amorphous SiO2 film surface with an areal OH density of 4.1/nm², reaction O-H* + GeH4 → O-GeH3* + H2, in-plane cell area 1.45 nm², pressure of the gas 10 Pa
functional: transition-state theory on r2SCAN+rVV10
remark: this method missed its lab check on sticking probabilities; one patch of a glass that a learned potential made; the adsorbed and transition states count from slightly different forms of the surface; the slab has a lower form
Arrhenius activation energy at 250 °C, relative to the adsorbed state: 1.65 eV
log10 of the attempt frequency for reaction from the adsorbed state in s⁻¹ at 250 °C: 11.3
log10(k/s⁻¹) from the adsorbed state at 250 °C: -4.7

bare Ru(0001), reaction MoOF4 → MoOF3* + F*, 1.01 nm² cell, gas at 10 Pa
functional: transition-state theory on r2SCAN+rVV10
remark: this method missed its lab check on sticking probabilities; a higher saddle may lie on the way; the adsorbed molecule has a nearly broken bond
Arrhenius activation energy at 250 °C, relative to the adsorbed state: 0.20 eV
log10 of the attempt frequency for reaction from the adsorbed state in s⁻¹ at 250 °C: 12.8
log10(k/s⁻¹) from the adsorbed state at 250 °C: 10.9
lg(rf / s⁻¹) per site, reverse reaction excluded, T = 250 °C: 4.2

β-phase Si3N4(0001) covered by 6.0 OH and 6.0 NH per nm², reaction O-H* + Hf(NMe2)4 → O-Hf(NMe2)3* + HNMe2 (Hf(NMe2)4 = tetrakis(dimethylamido)hafnium) at a full inhibitor layer of (dimethylamino)trimethylsilane (bound by SiMe3(NMe2) + H* → SiC3H9* + C2H7N; 2.0 per nm²), less one molecule per cell,, in-plane cell area 1.50 nm², pressure of the gas 10 Pa
functional: transition-state theory on rev-vdW-DF2//r2SCAN+rVV10
remark: not checked against measurements; from a constrained structure, not a true saddle; the slab has a lower form; with estimated vibrations
Arrhenius activation energy at 250 °C, relative to the adsorbed state: 0.07 eV
log10(k/s⁻¹) from the adsorbed state at 250 °C: 12.4
common logarithm of the rate coefficient for the reverse process (per second) at 250 °C: 5.6
log10 of the reaction probability at 250 °C: 0.0

clean tungsten (110) surface, reaction Mo(NMe2)4 → C8H23MoN4* + H* (by C-H scission; Mo(NMe2)4 = tetrakis(dimethylamido)molybdenum) at a full inhibitor layer of bis(dimethylamino)dimethylsilane (bound by SiMe2(NMe2)2 → SiC4H12N* + C2H6N*; 1.3 per nm²), in-plane cell area 1.48 nm², pressure of the gas 10 Pa
functional: transition-state theory on rev-vdW-DF2//r2SCAN+rVV10
remark: not checked against measurements; with estimated vibrations
Arrhenius activation energy at 250 °C, relative to the adsorbed state: 1.59 eV
log10(k/s⁻¹) from the adsorbed state at 250 °C: -6.7
common logarithm of the rate coefficient for the reverse process (per second) at 250 °C: 4.2
log10 of the reaction probability at 250 °C: -21.0